Computed values

| Crystal | System | Method | Remark | Result |
|---|---|---|---|---|
| reaction Ru(tmm)(CO)3* + O* → Ru(tmm)(CO)2* + CO2* on Ru(10-15) precovered with 8.9 O per nm² | 1.69 nm² cell, tmm: trimethylenemethane | rev-vdW-DF2 | the layer has a lower arrangement that the search missed; the barrier may be far too high, as the path may not begin at the reactant's lowest pose; the layer rearranges into a higher form than its reference, and a lower one may exist; the search may have missed a lower arrangement of the layer; the barrier may be too low, as DFT didn't follow the whole path; DFT didn't follow the whole path | r(Ru···C) of the scissile bond in the transition structure 2.01 Å; length of the forming C-O bond in the transition state 1.80 Å; modulus of the imaginary harmonic frequency of the transition structure on a rigid slab 355 1/cm; net QTAIM charge on the adsorbate in the transition state -1.11 e; ΔE_ZPE‡ for the forward reaction -0.03 eV |
| Ru(CO)5(ads) → Ru(CO)4(ads) + CO(ads) on RuAl(100) (Al termination, Al precoverage 14.9 nm⁻²) | 1.61 nm² cell | rev-vdW-DF2 | the surface itself rearranges; the layer is metastable; further bonds break past the saddle | r(Ru···C) of the scissile bond in the transition structure 2.83 Å; modulus of the imaginary harmonic frequency of the transition structure on a rigid slab 49 1/cm; net QTAIM charge on the adsorbate in the transition state -6.91 e; ΔE_ZPE‡ for the forward reaction -0.02 eV |